With ωB97X-D3(BJ), we obtain for gaseous Pt(MeCp)Me2(NH2)⁺ (doublet, cation of: amidodimethyl(methylcyclopentadienyl)platinum) an angle subtended at Pt by C and N of 89 degrees and a MeCp-Pt-N angle of 134 degrees.